Measurements on Be (P63/mmc) find a shear modulus of 144.8 GPa, a Young's modulus of 300 GPa (bulk), a C11 of 299.4 GPa (hexagonal, single crystal, 75 K), a C12 of 26.7 GPa (single crystal, 298 K, adiabatic) and a C13 of 14 GPa (single crystal, 298 K, adiabatic). PBEsol gives Be (space group P63/mmc) a DOS within ~0.2 eV of E_F of 0.069 states/eV per atom, a Voigt–Reuss–Hill shear modulus of 156.8 GPa, a VRH-averaged elastic modulus E of 330.8 GPa, an elastic stiffness constant C11 of 308.8 GPa, an elastic stiffness constant C12 of 32.37 GPa and an elastic stiffness constant C13 of 13.24 GPa. PBEsol gives NiCuAl (space group I4mm) a DOS within ~0.2 eV of E_F of 0.446 states/eV per atom, a ⟨v_F⟩ of 6.587 10⁵ m/s, an elastic stiffness constant C11 of 170.9 GPa, an elastic stiffness constant C12 of 174.8 GPa, an elastic stiffness constant C13 of 148.5 GPa and an elastic stiffness constant C33 of 211.3 GPa. WC gives AgCd (space group Pm-3m) (pressure: 6 GPa) a DOS within ~0.2 eV of E_F of 0.240 states/eV per atom and a ⟨v_F⟩ of 14.80 10⁵ m/s. PBE+SOC predicts that PtRh (space group I41/amd) has a DOS within ~0.2 eV of E_F of 1.631 states/eV per atom and a ⟨v_F⟩ of 3.375 10⁵ m/s. Experimentally, Au (Fm-3m) has a plasma energy of 9.03 eV. LDA gives Au a DOS within ~0.2 eV of E_F of 0.280 states/eV per atom, a ⟨v_F⟩ of 13.46 10⁵ m/s, a Drude plasma energy ħω_p averaged over directions of 9.044 eV and a (ρλ)_avg over directions of 8.228 10⁻¹⁶ Ω m². Experimentally, TiCu (amorphous) has a Young's modulus of 96.7 GPa (293 K). PBEsol predicts that TiCu (space group Pmma) has a DOS within ~0.2 eV of E_F of 1.117 states/eV per atom, a ⟨v_F⟩ of 2.734 10⁵ m/s, a DOS spin polarization near E_F of 2.37 %, a Voigt–Reuss–Hill shear modulus of 46.28 GPa, a VRH-averaged elastic modulus E of 125.2 GPa and a highest spin moment of any atom of 0.085 μB. r²SCAN gives MoW2 (space group I4/mmm) (cell parameters taken from NbW2) a DOS within ~0.2 eV of E_F of 0.479 states/eV per atom, a ⟨v_F⟩ of 7.327 10⁵ m/s, a Drude plasma energy ħω_p averaged over directions of 7.276 eV, an in-plane Drude plasma frequency of 7.282 eV, an intraband plasma frequency ω_p (E ∥ c) of 7.266 eV and a (ρλ)_avg over directions of 8.537 10⁻¹⁶ Ω m². PBEsol predicts that Cu3Au-type Pt3Pb has a DOS within ~0.2 eV of E_F of 0.296 states/eV per atom, a ⟨v_F⟩ of 2.981 10⁵ m/s, a Voigt–Reuss–Hill shear modulus of 53.14 GPa, a VRH-averaged elastic modulus E of 146.9 GPa, an elastic stiffness constant C11 of 259.8 GPa and an elastic stiffness constant C12 of 181.7 GPa. r²SCAN predicts that NbW3 (space group Pm-3m) has a DOS within ~0.2 eV of E_F of 1.381 states/eV per atom and a ⟨v_F⟩ of 3.530 10⁵ m/s. r2SCAN+SOC predicts that TiMo2Pt (space group P42/mmc) has a DOS within ~0.2 eV of E_F of 1.192 states/eV per atom. r²SCAN gives LuIn3 (space group Pm-3m) a DOS within ~0.2 eV of E_F of 0.407 states/eV per atom, a Drude plasma energy ħω_p averaged over directions of 6.757 eV and a (ρλ)_avg over directions of 10.87 10⁻¹⁶ Ω m². PBEsol predicts that LuPd2Pb (space group Fm-3m) (cell parameters taken from LuPd2Sn) has a DOS within ~0.2 eV of E_F of 0.431 states/eV per atom and a ⟨v_F⟩ of 6.166 10⁵ m/s.